quartz (SiO2) (space group P3_221), Al_Si–Li_i complex, q = 0, point group C2 by RPBE at r2SCAN's lattice => mean separation of the defect's aluminum atom from 4 neighbouring oxygen atoms 1.751 Å
hexagonal La2O3, point defect Al_La, charge 0, C3 but nearly C3v symmetry by PBEsol at r2SCAN's lattice => mean separation of the defect's aluminum atom from 4 neighbouring oxygen atoms 1.811 Å
zircon-type HfSiO4, point defect Al_Si, D2d configuration, defect charge -1 by DFT-r2SCAN => mean separation of the defect's aluminum atom from 4 neighbouring oxygen atoms 1.725 Å, net spin magnetic moment 0 Bohr magnetons